First-principles data

Compound & Case & Theory & Remark & In 1s binding energy shift without final-state effects, relative to the In average in the defect-free film [eV] & Initial-state indium 1s core-electron binding energy minus that of the same atom without the defect [eV] \\
\hline
amorphous indium gallium zinc oxide with an atomic ratio of In:Ga:Zn = 3:2:1 & In atom (bonded to 4 O; to 5 O without the defect; 2.23 Å from the defect) at an O vacancy (charge 0; the missing O was bonded to 1 In, 1 Ga and 1 Zn; nearest metals Zn at 1.6 Å, Ga at 1.6 Å, In at 2.2 Å, Ga at 3.2 Å and Ga at 3.7 Å) & r²SCAN & not checked against measurements; a learned potential made the glass; with the core hole its sign may differ & 0.33 & 0.49 \\
amorphous indium gallium zinc oxide with an atomic ratio of In:Ga:Zn = 4:1:1 & In atom (bonded to 5 O; 3.44 Å from the defect) at an O vacancy with one H 3.5 Å away (charge -1; as H on metal; the missing O was bonded to 2 In and 1 Ga; the metals nearest to the vacant site are In at 1.7 Å, In at 1.8 Å, In at 2.1 Å, In at 3.0 Å and In at 3.6 Å) & r²SCAN & not checked against measurements; a learned potential made the glass; it may ionize in a larger cell; metals trap two of the electrons, and in HSE06 such forms are almost never as stable as charge +1; without the cell's charged background, about 0.2 eV higher per unit of positive charge; with the core hole its sign may differ & -0.02 & -0.15 \\